{"formula": "ordered AlAs₀.₅Sb₀.₅", "sg": "Cm, no. 8", "case": "Cm order with 44% unlike pairs", "xc": "PET-OMAD-S (machine-learned potential)", "total energy with respect to the Cm configuration with 61% unlike-atom pairs [meV atom⁻¹]": 9.104}
{"formula": "ordered In₀.₅Ga₀.₅As", "sg": "Cm, no. 8", "xc": "HSE", "remark": "doubtful: it includes the strain energy of another functional's geometry", "total energy with respect to the Cm configuration with 61% unlike-atom pairs [meV atom⁻¹]": 13.60}
{"formula": "ordered Sn₀.₂₅Si₀.₂₅Ge₀.₅", "sg": "Cm, no. 8", "xc": "MACE-MPA-0 (machine-learned potential)", "total energy with respect to the Cm configuration with 61% unlike-atom pairs [meV atom⁻¹]": 9.670}